Calculated properties

## NiIn2 (I4/mcm)
PBEsol, quasi-harmonic to first order results
mean linear thermal expansion at 300 K by PBEsol: 17.6 10⁻⁶/K
mean linear thermal expansion from 300 to 1000 K by PBEsol: 18.1 10⁻⁶/K
mean Grüneisen parameter at 300 K by PBEsol: 2.06
thermal pressure coefficient at 300 K by PBEsol: 4.62 MPa/K

## intermetallic Hg3Tl4 (I-43d, no. 220)
PBEsol, quasi-harmonic to first order results
mean linear thermal expansion at 300 K by PBEsol: 34.4 10⁻⁶/K
mean Grüneisen parameter at 300 K by PBEsol: 2.21
thermal pressure coefficient at 300 K by PBEsol: 3.35 MPa/K

## intermetallic ScZr5Sn2 (I4/mmm, no. 139)
PBEsol, quasi-harmonic to first order results
mean linear thermal expansion at 300 K by PBEsol: 9.3 10⁻⁶/K
mean linear thermal expansion from 300 to 1000 K by PBEsol: 9.8 10⁻⁶/K
mean Grüneisen parameter at 300 K by PBEsol: 1.48
thermal pressure coefficient at 300 K by PBEsol: 2.83 MPa/K

## NbP4 (C2/c)
PBEsol, quasi-harmonic to first order results
mean linear thermal expansion at 300 K by PBEsol: 5.2 10⁻⁶/K
mean linear thermal expansion from 300 to 1000 K by PBEsol: 6.2 10⁻⁶/K
mean Grüneisen parameter at 300 K by PBEsol: 0.94
thermal pressure coefficient at 300 K by PBEsol: 1.94 MPa/K

## intermetallic BaPbSn (P3m1, no. 156)
PBEsol, quasi-harmonic to first order results
mean linear thermal expansion at 300 K by PBEsol: 15.2 10⁻⁶/K
mean linear thermal expansion from 300 to 1000 K by PBEsol: 15.4 10⁻⁶/K
mean Grüneisen parameter at 300 K by PBEsol: 1.33

## yttrium aluminum silicide YAl2Si2 (P-3m1, no. 164)
PBEsol, quasi-harmonic to first order results
mean linear thermal expansion at 300 K by PBEsol: 10.1 10⁻⁶/K
mean linear thermal expansion from 300 to 1000 K by PBEsol: 11.1 10⁻⁶/K
mean Grüneisen parameter at 300 K by PBEsol: 1.31
thermal pressure coefficient at 300 K by PBEsol: 2.45 MPa/K

## thorium platinum silicide ThPtSi (I41md, no. 109)
PBEsol, quasi-harmonic to first order results
mean linear thermal expansion at 300 K by PBEsol: 7.6 10⁻⁶/K
mean linear thermal expansion from 300 to 1000 K by PBEsol: 8.0 10⁻⁶/K
mean Grüneisen parameter at 300 K by PBEsol: 1.79
thermal pressure coefficient at 300 K by PBEsol: 3.40 MPa/K

## intermetallic ScZr (Fd-3m, no. 227)
PBEsol, quasi-harmonic to first order results
mean linear thermal expansion at 300 K by PBEsol: 9.4 10⁻⁶/K
mean linear thermal expansion from 300 to 1000 K by PBEsol: 10.3 10⁻⁶/K
mean Grüneisen parameter at 300 K by PBEsol: 1.13

## Re3As7 (Im-3m)
PBEsol, quasi-harmonic to first order results
mean linear thermal expansion at 300 K by PBEsol: 6.5 10⁻⁶/K
mean linear thermal expansion from 300 to 1000 K by PBEsol: 6.9 10⁻⁶/K
mean Grüneisen parameter at 300 K by PBEsol: 1.45
thermal pressure coefficient at 300 K by PBEsol: 3.40 MPa/K

## yttrium osmium phosphide YOs4P12 (Im-3, no. 204)
PBEsol, quasi-harmonic to first order results
mean linear thermal expansion at 300 K by PBEsol: 7.2 10⁻⁶/K
mean linear thermal expansion from 300 to 1000 K by PBEsol: 8.1 10⁻⁶/K
mean Grüneisen parameter at 300 K by PBEsol: 1.74
thermal pressure coefficient at 300 K by PBEsol: 4.00 MPa/K

## hafnium zirconium nitride Hf6Zr2N (P-3m1, no. 164)
PBEsol, quasi-harmonic to first order results
mean linear thermal expansion at 300 K by PBEsol: 6.4 10⁻⁶/K
mean linear thermal expansion from 300 to 1000 K by PBEsol: 6.8 10⁻⁶/K
mean Grüneisen parameter at 300 K by PBEsol: 1.18

## rock-salt ytterbium monoarsenide
PBEsol, quasi-harmonic to first order results
mean linear thermal expansion at 300 K by PBEsol: 13.6 10⁻⁶/K
mean linear thermal expansion from 300 to 1000 K by PBEsol: 14.5 10⁻⁶/K
mean Grüneisen parameter at 300 K by PBEsol: 1.43
thermal pressure coefficient at 300 K by PBEsol: 2.60 MPa/K